CdTi2O5 [Cmcm] / r2SCAN, on the structure from r2SCAN+rVV10, of the electrons alone, at long wavelengths / n_r2SCAN 2.265 / birefringence Δn (r2SCAN) 0.071
WSn3O6 [P6_3] / r2SCAN, on the structure from r2SCAN+rVV10, of the electrons alone, at long wavelengths / n_r2SCAN 2.468 / birefringence Δn (r2SCAN) 0.115
Sn2BeMgP4 [I-4] / r2SCAN, on the structure from B3LYP, of the electrons alone, at long wavelengths / n_r2SCAN 3.060 / birefringence Δn (r2SCAN) 0.009